Calculations on ScHf4N5 (I4/m) with r2SCAN yield a phonon cutoff frequency of 539 1/cm, a phonon band center of 333 1/cm, a Debye characteristic temperature from the first moment of the phonon spectrum of 638 K, a largest frequency gap in the phonon band structure of 186 1/cm, a phonon zero-point energy E_ZP of 61.9 meV per atom and a constant-volume specific heat capacity at 298 K of 0.236 J/g·K. Calculations on CdAlSbS (R3m) with r2SCAN+rVV10 yield a phonon cutoff frequency of 447 1/cm, a maximum longitudinal phonon frequency at the Gamma point of 447 1/cm, a phonon band center of 189 1/cm, a Debye characteristic temperature from the first moment of the phonon spectrum of 363 K, a largest frequency gap in the phonon band structure of 69 1/cm and a phonon zero-point energy E_ZP of 35.2 meV per atom. Calculations on YSiO (R-3m) with r2SCAN yield a phonon cutoff frequency of 540 1/cm, a maximum longitudinal phonon frequency at the Gamma point of 539 1/cm, a phonon band center of 292 1/cm, a Debye characteristic temperature from the first moment of the phonon spectrum of 560 K, a largest frequency gap in the phonon band structure of 43 1/cm and a phonon zero-point energy E_ZP of 54.3 meV per atom. With r2SCAN+rVV10, we obtain for Cs2LiTlCl6 (Fm-3m) a phonon cutoff frequency of 288 1/cm, a maximum longitudinal phonon frequency at the Gamma point of 278 1/cm, a phonon band center of 122 1/cm, a Debye characteristic temperature from the first moment of the phonon spectrum of 234 K, a largest frequency gap in the phonon band structure of 0 1/cm and a phonon zero-point energy E_ZP of 22.7 meV per atom. Calculations on L12 NbRu3 (Pm-3m) with r2SCAN yield a phonon cutoff frequency of 220 1/cm, a phonon band center of 154 1/cm, a Debye characteristic temperature from the first moment of the phonon spectrum of 295 K, a largest frequency gap in the phonon band structure of 0 1/cm, a phonon zero-point energy E_ZP of 28.6 meV per atom and a constant-volume specific heat capacity at 298 K of 0.240 J/g·K. With r2SCAN+rVV10, we obtain for Ba2TiSe3S (Immm) (remark: has imaginary modes; may be too low, without LO-TO splitting) a phonon cutoff frequency of 386 1/cm. Calculations on BiMgRuO6 (P-31c) with r2SCAN yield a phonon cutoff frequency of 665 1/cm, a phonon band center of 358 1/cm, a Debye characteristic temperature from the first moment of the phonon spectrum of 687 K, a largest frequency gap in the phonon band structure of 37 1/cm, a phonon zero-point energy E_ZP of 66.6 meV per atom and a constant-volume specific heat capacity at 298 K of 0.399 J/g·K. Calculations on Tl2CdBr4 (Pbam) with r2SCAN+rVV10 yield a phonon cutoff frequency of 175 1/cm, a maximum longitudinal phonon frequency at the Gamma point of 175 1/cm, a phonon band center of 77 1/cm, a Debye characteristic temperature from the first moment of the phonon spectrum of 149 K, a largest frequency gap in the phonon band structure of 12 1/cm and a phonon zero-point energy E_ZP of 14.4 meV per atom.